Crystal & Symmetry & Functional & Result \\
\hline
rhombohedral SrScRhS$_{4}$ & R3m & r²SCAN & calculated electronic band gap 1.33 eV \\
orthorhombic Y$_{2}$CuHfO$_{6}$ & Pbcn & r²SCAN & density 6.99 g/cm³; ΔE vs. competing phases 38 meV atom⁻¹; energy of cohesion 6.77 eV/atom \\
rhombohedral Ga$_{6}$AlAs$_{7}$ & R3m & r²SCAN & density 5.05 g/cm³; ΔE vs. competing phases 0 meV atom⁻¹; energy of cohesion 3.39 eV/atom \\
(0001)-oriented trigonal Sc$_{2}$Cr$_{3}$O$_{12}$ surface & P$\bar{3}$ & r²SCAN & γ$_{surf}$ 0.88 J m-2 \\